DFT results

Q: What does rev-vdW-DF2//r2SCAN+rVV10 give for the etch step *MoO + *O → MoO2(g) (the Mo is an adatom, and takes O from the terrace) on Mo(110) with 3.6 O per nm² on its terrace (1.12 nm² cell) (remark: not checked against measurements)?
A: The ΔE_rxn (to adsorbed products) is -0.18 eV.